Simulation summary

GGA-PBE run on LiNi2Sn [Fm-3m] finished: density of electronic states g(E) within roughly 0.2 eV on either side of the Fermi level = 0.636 states/eV per atom, Fermi velocity averaged over the Fermi surface = 5.216 10⁵ m/s, Hill shear modulus = 26.36 GPa, E_VRH = 73.25 GPa, elastic stiffness c11 = 115.5 GPa, elastic stiffness c12 = 108.0 GPa
r²SCAN run on tetragonal Hf3SiCN3 [P4mm, No. 99] finished: density of electronic states g(E) within roughly 0.2 eV on either side of the Fermi level = 0.234 states/eV per atom
GGA-PBEsol run on FePd [Pm-3m] (remark: not the ground state) finished: density of electronic states g(E) within roughly 0.2 eV on either side of the Fermi level = 1.506 states/eV per atom, Fermi velocity averaged over the Fermi surface = 2.641 10⁵ m/s, degree of spin polarisation around EF = -84.28 %, largest local spin magnetic moment μ_spin = 3.153 μB [experiment: FePd (CuAuI type, P4/mmm): ordered moment 2.85 μB (for Fe)]
PBE+D3(BJ) run on trigonal AlBP2 [P-3m1, No. 164], at 8 GPa finished: density of electronic states g(E) within roughly 0.2 eV on either side of the Fermi level = 0.279 states/eV per atom